Crystal; Case; Functional; Remark; Result
N occupying the oxygen site in underdense a-InGaZnO4 (ρ = 4.75 g cm⁻³); O site, original bond lengths 1.81 Å (Ga), 2.05 Å (In), 2.21 Å (In); HISS; "a learned potential made the glass; not checked against measurements, and a related check on crystals missed; a single hole may be bound too weakly; one site in one model; may include the glass's own relaxation"; "transition level below conduction band (+1/0) 2.12 eV; transition level below conduction band (0/-1) 0.98 eV; transition level above valence band (+1/0) 1.52 eV; transition level above valence band (0/-1) 2.66 eV"
bare Ru(0001); "reaction SiH3(NiPr2) → SiH2(NiPr2)* + H* (SiH3(NiPr2) = (diisopropylamino)silane) at a full inhibitor layer of (dimethylamino)trimethylsilane (bound by SiMe3(NMe2) → SiC5H14N* + ½ H2; 1.9 per nm²), less one molecule per cell,, 1.57 nm² cell, gas at 10 Pa"; transition-state theory on optB88-vdW//r2SCAN+rVV10; "not checked against measurements; an upper limit; with estimated vibrations"; "log10 of the net rate per site in s⁻¹, ignoring competing reactions (150 °C) 4.3; log10 of the net rate per site in s⁻¹, ignoring competing reactions (250 °C) 4.3; log10 of the net rate per site in s⁻¹, ignoring competing reactions (350 °C) 4.3"
gaseous AcOMe⁺; doublet, cation of: methyl acetate; ωB97X-D3(BJ); -; "shortest C-H bond length 1.085 Å; longest C-H bond length 1.094 Å; shortest C-O bond length 1.264 Å; longest C-O bond length 1.485 Å; C-C bond length 1.495 Å"
interstitial H near the interface of SiO2 on Si0.75Ge0.25(110) strained to Si; 0.6 Å into the Si0.75Ge0.25 from interface 2, bonded to 1 O at charge +1, bonded to 1 Si at charge -1; TASK; "one site in one model; a metastable level in HSE06; its depth differs with its charge; the same calculation in HSE06 missed its lab check"; transition level above valence band of Si0.75Ge0.25 (+1/0) 0.39 eV
the reaction Rh(acac)(cod)* + O* → Rh(cod)* + CH3C(O)2CHC(CH3)O* on Rh(111); acac: acetylacetonate, cod: 1,5-cyclooctadiene; RPBE//rev-vdW-DF2; "the saddle is only one stage's, and another may be higher; DFT didn't follow the whole path"; activation barrier from the separately adsorbed reactants 1.15 eV
Hf-substitutional Cr in freestanding ML 1T-HfSe2; -; dielectric-dependent range-separated hybrid r2SCAN; -; "most stable charge with Fermi level in mid gap -1 e; highest stable charge 0.00 e; lowest stable charge -1 e"
clean Co(0001) surface; N atom (bonded to 2 C and Si, and to Co of the surface) of intact adsorbed SiMe3(NMe2), 1.19 nm⁻² coverage; r2SCAN on r2SCAN+rVV10 geometries; -; "Bader charge of N (ground state) -1.44 e; Bader charge of N (with the core hole, counting its charge) -1.30 e; adsorbate's gain of Bader electrons with the core hole (which overstates the charge transfer) 0.39"
α-cristobalite SiO2(101) surface with 4.9 single silanol groups per nm²; "N atom (in C6H19GaHfN3O2; bonded to 2 C and Hf; one of 3 alike) of the adsorbed product of the step Ga-O-H* + Hf(NMe2)4 → Ga-O-Hf(NMe2)3* + HNMe2 (earlier: GaMe3 binds at O-H and loses Me as CH4, then H2O replaces the grafted group's Me with OH, releasing CH4 (twice)), 0.61 nm⁻² coverage"; r2SCAN ΔSCF on r2SCAN+rVV10 geometries; "its lab check passed, but had no case like this; the product may have lower forms"; core-level N 1s binding energy (from the vacuum level of the adsorbate-free surface, calibrated to one measured line) 403.31 eV
Al at the Σ3(112)[1-10] symmetric tilt GB in fcc Cu; solute in place of Cu, solute density per area 6.39 nm⁻²; PBEsol + Landauer transport; "the same calculation in r2SCAN missed its lab check on pure metals' clean boundaries; may not be converged"; "specific resistance added to the clean boundary's 0.153 fΩ m²; specific resistance 0.257 fΩ m²; mean electron reflection probability 22.5 %; Landauer conductance per area 0.8750 ×10¹⁵ S/m²"
bare Mo(110); "Mo(CO)6 adsorbed on a full inhibitor layer of 2,2,6,6-tetramethyl-3,5-heptanedione (enol) (bound by Hthd → C11H19O2* + ½ H2; 1.3 per nm²), less one molecule per cell,, 1.54 nm² cell, gas at 10 Pa"; transition-state theory on r2SCAN+rVV10; "not checked against measurements; the adsorbed molecule has taken so much charge that it has all but reacted; with estimated vibrations"; log10 of the equilibrium fractional coverage by the intact molecule, ignoring reactions (250 °C) 0.0
an isolated pair of neutral Li and Sc atoms; lowest electronic state found, spin-unrestricted; scalar-relativistic r2SCAN; -; "expectation value of S² (1.3 Å apart) 2.08; expectation value of S² (1.4 Å apart) 2.10; expectation value of S² (1.5 Å apart) 2.12; expectation value of S² (1.6 Å apart) 2.14; expectation value of S² (1.8 Å apart) 2.19; expectation value of S² (2 Å apart) 2.23"
substitutional tungsten (W_Ga) with additional hydrogen near the a-Al2O3/a-InGa3Zn2O8 heterointerface; 6.3 Å into the a-InGa3Zn2O8 from interface 1; DFT-HSE06; "one site in one model; includes a wider rearrangement of the stack; an unsure charge correction; not checked against measurements"; "binding energy (positive if bound) relative to a free H atom (charge +3 before and after) 4.13 eV; binding energy (positive if bound) relative to a free H atom (Fermi level at the VBM of amorphous InGa3Zn2O8) 6.58 eV; binding energy (positive if bound) relative to a free H atom (Fermi level at mid-gap of amorphous InGa3Zn2O8) 5.15 eV; binding energy (positive if bound) relative to a free H atom (Fermi level at the CBM of amorphous InGa3Zn2O8) 3.49 eV"
isolated system of one neutral magnesium atom and one neutral strontium atom; spin-polarized (unrestricted), lowest state found; scalar-relativistic r2SCAN; -; "expectation value of S² (1.1 Å apart) 2.10; expectation value of S² (1.2 Å apart) 2.02; expectation value of S² (1.3 Å apart) 2.03; expectation value of S² (1.4 Å apart) 2.03; expectation value of S² (1.5 Å apart) 2.03; expectation value of S² (1.6 Å apart) 2.04"
the gas-phase dissociative electron attachment e⁻ + TaH2F3 → TaHF3 + H⁻; -; r2SCAN-D4//ωB97X-D3(BJ); not checked against measurements; thermochemical threshold energy at 0 K 2.15 eV
dissociation of adsorbed CH into C* and H* on Ni(111); -; rev-vdW-DF2; not checked against measurements; reaction energy (each species adsorbed separately) 0.43 eV
gaseous Cu(nacnac)(vtms); nacnac: N,N'-dimethyl-2,4-pentanediiminato, vtms: vinyltrimethylsilane; PBE0-D3(BJ); -; "Cu-N distance (centre to ligand) 1.917 Å; shortest Cu-C distance (centre to ligand) 1.967 Å; longest Cu-C distance (centre to ligand) 1.985 Å; intrinsic atomic orbital charge on the central Cu 0.93 e; Bader charge on the central Cu 0.71 e"